## GeSe, 2D sheet
DFT-PBE results
lowest zone-center optical phonon frequency (negative if imaginary): 71.71 cm^-1

## Zr2HfSiO8 [Cmm2]
DFT-PBE results
lowest zone-center optical phonon frequency (negative if imaginary): -28.38 cm^-1
direction-averaged optical dielectric constant: 4.808
mean long-wavelength refractive index: 2.193

## gray antimony (Sb), -2.25% [1-100] uniaxial strain, lateral dimensions fixed
SevenNet-l3i5 (machine-learned potential) results
lowest zone-center optical phonon frequency (negative if imaginary): 96.23 cm^-1

## tetragonal MoO12W3 [I4mm]
DFT (LDA) results
lowest zone-center optical phonon frequency (negative if imaginary): -186.5 cm^-1